## elementary step MoOCl₃* + * → MoOCl₂* + Cl* on Mo(111)
RPBE//rev-vdW-DF2 results
remark: it probably has a faster way to split; no saddle, as the path falls straight to the products; a reactant or product has no intact minimum; further bonds break past the saddle
apparent activation energy along the proposed path, relative to the reactant in the gas phase: -4.24 eV

## *RuO₄ → *RuO₃ + *O on Ru(0001) predosed with hydrogen to 7.9 atoms nm⁻², in-plane cell area 1.02 nm²
RPBE//rev-vdW-DF2 results
remark: no saddle, as the path falls straight to the products; the top lies below the separated reactants or products
apparent activation energy along the proposed path, relative to the reactant in the gas phase: -2.57 eV